BaMgSnAs2 [Cmc2_1]; r²SCAN+rVV10; K0 38 GPa
Sc2ZrCu3Al3 [Amm2]; r2SCAN; K0 114 GPa
body-centered tetragonal NbO2 [I4_1/a]; r2SCAN; K0 237 GPa [experiment: bulk modulus = 235 GPa]
K6CoS4 [P6_3mc]; r²SCAN+rVV10; K0 27 GPa
Ba3AlF9 [Pnma]; r2SCAN; K0 55 GPa
Ti3Pd2 [P4/mmm]; r2SCAN; K0 152 GPa
Ta4W3Fe [Pmmm]; r2SCAN; K0 241 GPa
Hf5CoAs3 [Pnma]; r2SCAN; K0 148 GPa
CdIn4P4Se [R3m]; r²SCAN+rVV10; K0 67 GPa
Co3Ge [Cmcm]; r2SCAN; K0 193 GPa
ErMo(CN)8·4H2O [P4/nmm]; r²SCAN+rVV10; K0 38 GPa
Mg2PdAu [Fm-3m]; r2SCAN; K0 100 GPa
LaPdAl4 [Cmcm]; r2SCAN; K0 86 GPa
BiMg2O2(PO4) [Cmcm]; r2SCAN; K0 97 GPa
BaSc2Si3O10 [P21/m]; r2SCAN; K0 118 GPa
K2MgGeSe4 [I-42m]; r²SCAN+rVV10; K0 28 GPa
MAB phase Mn2AlB2 [Cmmm]; r2SCAN; K0 137 GPa
Mn2RuSn [I-4m2]; r2SCAN; K0 135 GPa
Fe4PdPt5 [P4/mmm]; r2SCAN; K0 218 GPa
Ni2CrSnO6 [R3]; r²SCAN+U; K0 206 GPa
AgRhO2 [P6_3/mmc]; r2SCAN; K0 164 GPa
NbV14W [Cmmm]; r2SCAN; K0 158 GPa
KCrZrS4 [Pm]; r2SCAN; K0 37 GPa
V2W7 [P-3m1]; r2SCAN; K0 293 GPa